Computed values

| Compound | Space group | Method | Remark | Mixing energy relative to Cd2Zn4STe5 and Cd2Zn4SSe5 in the Cm structure [meV per atom] |
|---|---|---|---|---|
| Zn4Cd2STe4Se | Cm, #8 | revPBE0 | doubtful: it includes the strain energy of another functional's geometry | 14.15 |
| Zn4Cd2STe2Se3 | Cm, #8 | HSE06 | - | 4.749 |